formula; space group; theory; remark; result
CsNa3P4O12·4H2O; Imm2; DFT-r2SCAN; -; "a-axis electron effective mass 0.52 mₑ; electron effective mass along [010] 0.55 mₑ; effective mass of electrons along the crystallographic c axis 0.57 mₑ"
C4H4BrKN2O3; P21/c; r²SCAN+rVV10; -; "nitrogen 2p occupation number per atom 3.9; occupied N 2p band center relative to the valence band maximum -6.39 eV; hydrogen 1s occupation number per atom 0.6; occupied H 1s band center relative to the valence band maximum -6.37 eV; bromine 4p occupation number per atom 5.7; occupied Br 4p band center relative to the valence band maximum -0.38 eV"
MgInSn6; P4/mmm; DFT-r2SCAN; -; product of resistivity and electron mean free path along the least favourable axis 10.3 ×10⁻¹⁶ Ω m²
Pu2OSeBr2; Pmc21; r²SCAN+rVV10; -; "in-plane hole effective mass m*_h,∥ 9.1 mₑ; hole density-of-states effective mass 9.8 mₑ; N_v at 300 K 7.7e+20 cm⁻³; VB1–VB2 splitting in the spin channel of the VBM 0.00 eV; separation of the valence-band edges of the two spin channels 1.75 eV"
SrSF; Cmce; r²SCAN with spin–orbit coupling; -; "spin splitting ΔE_VB 0.00 meV; spin-splitting coefficient α_VB 0.00 eV Å; energy separation of the spin-split conduction bands 0.00 meV; SOC-induced spin-splitting parameter α (conduction band) 0.00 eV Å"
C5H4Br2CuN; P21/c; r²SCAN+rVV10; -; m_e* 12.00 mₑ
CsTl2TmCl6; R3; DFT-HSE06; 4f levels left out; theoretical band gap 5.23 eV
Ca5Pd4; C2/m; DFT-r2SCAN; -; "⟨V_Bader⟩(Ca) 15.5 Å3; ⟨V_Bader⟩(Pd) 35.9 Å3"
MnFe6Co; R-3m; DFT-r2SCAN; -; "⟨V_Bader⟩(Mn) 11.5 Å3; ⟨V_Bader⟩(Fe) 12.0 Å3; ⟨V_Bader⟩(Co) 12.3 Å3"
C15H17CuN5O; P21; r²SCAN+rVV10; -; "EFG tensor eigenvalue V_zz for Cu -4.42 ×10²¹ V/m²; copper electric field gradient (EFG) asymmetry parameter 0.96; modulus of the copper nuclear quadrupole coupling e²Qq/h 23.5 MHz; highest nuclear quadrupole resonance frequency of copper 13.4 MHz; EFG tensor eigenvalue V_zz for O 11.7 ×10²¹ V/m²; oxygen electric field gradient (EFG) asymmetry parameter 0.87"
NpZrO3; Pmc21; r²SCAN+U; -; "minimum Zr–O interatomic distance 2.12 angstrom; minimum Np–O interatomic distance 2.26 angstrom"
AlCrO4; Cmmm; r²SCAN+U; -; "unscreened plasma frequency 1.14 eV; Fermi velocity v_F (rms) 1.52 ×10⁵ m/s; ρ_0 × λ 65.4 ×10⁻¹⁶ Ω m²; lowest Drude plasma frequency 0.98 eV; Drude plasma energy (maximum over directions) 1.33 eV; product of bulk resistivity and mean free path (ρ_0λ) along the optimal axis 45.2 ×10⁻¹⁶ Ω m²"
MgPtSi; Pnma; DFT-r2SCAN; -; "volume-normalized absorption cross section of a small nanosphere in water (400–700 nm) 22 μm²/μm³; volume-normalized absorption cross section of a small nanosphere in water (700–1350 nm) 4.9 μm²/μm³"
Sr2PbCdCl8; P2/m; r²SCAN+rVV10; -; occupied Cl 3p band center relative to the valence band maximum -1.64 eV
Tl2ScF5; C2/c; DFT-r2SCAN; -; cell volume per atom 17.9 Å^3/atom
Zr6AgAs2; P-62m; DFT-r2SCAN; metallic, and in good metals electrons carry most of the heat; "B/G ratio 1.98; longitudinal wave speed c_L 5.37 km/s; v_t 2.95 km/s; mean sound velocity v_m 3.29 km/s; Debye temperature 358 K; minimum lattice thermal conductivity 0.84 W/(m·K)"
CoAlCl6; C2; r²SCAN+U+rVV10 shifted to the HSE06 gap; -; "refractive index at 589 nm normal to the ab plane 2.00; refractive index n along [100] at λ = 589 nm 2.12; index of refraction for b-polarized light (589 nm) 2.12"
C19H30I2N5Rh; P1; r²SCAN+rVV10; -; energy separation between the two highest valence bands 0.05 eV
Mn2Fe2Co2GaAl; P-4m2; DFT-r2SCAN; -; "spectral position of the reflectivity minimum 440 nm; reflectance at the dip 39 %"
C12H18N4O2; C2/c; r²SCAN+rVV10; -; "EFG tensor eigenvalue V_zz for O 15.7 ×10²¹ V/m²; oxygen electric field gradient (EFG) asymmetry parameter 0.95; modulus of the oxygen nuclear quadrupole coupling e²Qq/h 9.73 MHz; highest nuclear quadrupole resonance frequency of oxygen 2.60 MHz"
VCo3Ni4; I4/mmm; DFT-r2SCAN; -; "CIELAB lightness 87; a* value 0.00; CIELAB b* 0.00; chroma C* 0.00"
BaRuZnGa2; P4/mmm; DFT-r2SCAN; -; product of resistivity and electron mean free path along the least favourable axis 32.1 ×10⁻¹⁶ Ω m²
tetragonal GeP; I4mm; DFT-r2SCAN; -; "volume-normalized absorption cross section of a small nanosphere in water (400–700 nm) 8.6 μm²/μm³; volume-normalized absorption cross section of a small nanosphere in water (700–1350 nm) 3.0 μm²/μm³"
Ni(N2H5)2(SO4)2; P-1; r²SCAN+U+rVV10; -; "avg. Bader charge (Ni) 1.38 e; avg. Bader charge (N) -0.79 e; avg. Bader charge (H) 0.50 e; avg. Bader charge (S) 4.07 e; avg. Bader charge (O) -1.42 e"